Cs2HfF6 (space group P-3m1)
functional: an optimally tuned hybrid (PBE-based, with a spin-orbit correction)
calculated lowest direct band gap minus fundamental band gap from the optimally tuned hybrid: 0.00 eV

SrCaSi2N4 (space group P21)
functional: an optimally tuned hybrid (PBE-based, with a spin-orbit correction)
calculated lowest direct band gap minus fundamental band gap from the optimally tuned hybrid: 0.25 eV